Simulation summary

Crystal	Space group	Case	Functional	Remark	Result
WC	P-6m2	WC-type structure, in shear on (11-20) along [0001], other stresses relaxed	r²SCAN	-	deformation energy (1.4% strain in shear) 2.0 meV/atom; deformation energy (3.5% strain in shear) 12.6 meV/atom; deformation energy (7% strain in shear) 49.4 meV/atom; deformation energy (10.5% strain in shear) 108.3 meV/atom; deformation energy (14% strain in shear) 185.3 meV/atom; deformation energy (17.5% strain in shear) 274.6 meV/atom
intermetallic PtAl₂	#225	C1 fluorite lattice, compression ∥ [100], all other σ_ij = 0	r²SCAN	past the first instability in r2SCAN	E_strain at 24% compressive strain 692.8 meV/atom; E_strain at 26% compressive strain 878.4 meV/atom; E_strain at 28% compressive strain 1103.8 meV/atom; E_strain at 30% compressive strain 1376.7 meV/atom